Calculated properties

Zr2TiCu (P4/mmm), (110) surface, 10.8 Å film by PBEsol+SOC => work function Φ 3.87 eV
La2Fe3 intermetallic (P-3m1, #164), (10-10) facet, 3.5 Å thick by PBEsol+DMFT => theoretical E_gap 0.00 eV